Simulation summary

GdSb2O4Cl (P4/mmm) was studied in r²SCAN+rVV10, where its formation energy equals -2.23 eV/atom.

Sm2Be2SiO7 (P-42_1m, #113) was studied in hybrid DFT (HSE06), where its volume equals 11.0 Å³/atom.

Within hybrid DFT (HSE06), vacancy-ordered double perovskite Rb2PdBr6 (Fm-3m, #225) is found to have a theoretical band gap of 1.25 eV.

Cu2IO6 (C2/c, #15) was studied in r²SCAN+rVV10, where its formation energy equals -0.48 eV/atom.

K3As2Br9 (P-3m1, #164) was studied in r²SCAN+rVV10, where its magnetic moment equals 0.00 μB/atom.

Within r²SCAN+U, TlMn2OF5 (I222) is found to have a volume of 14.4 Å³/atom.

Within DFT (r2SCAN), Ca4Ta2O9 (P-3c1, #165) is found to have a formation energy of -3.33 eV/atom.

cubic ZnS was studied in DD-RSH-CAM with spin-orbit coupling, where its theoretical band gap equals 4.05 eV. Measurements on it find a band gap of 3.66 eV (zincblende, 300 K, direct).

Pb2Cu2F15 (P321, #150) was studied in DFT (r2SCAN), where its formation energy equals -1.68 eV/atom.

Within r²SCAN+rVV10, TaVI6 (P-31m, #162) is found to have a formation energy of -0.64 eV/atom.

FeMoF6 (I4/m, #87) was studied in r²SCAN+U, where its density equals 3.68 g/cm³ and its energy above competing phases equals 18 meV/atom.

Within DFT (r2SCAN), Y8Fe2As9 (C2/m) is found to have a largest atomic moment of 2.97 μB, a magnetisation of 0.00 T, a size of the spin polarisation at Fermi level of 0.0 % and a lead of parallel spins over the best other order of -54 meV per magnetic atom.